FeTi2Si2 in P4/mbm, #127, (100) surface, film 12.0 angstroms in thickness by DFT-r2SCAN (remark: doubtful) -> specific surface energy 2.41 J/m²
Ag5In2Sn2 in P-1, #2, (010) surface, film 10.1 angstroms in thickness by DFT-PBEsol -> specific surface energy 0.65 J/m²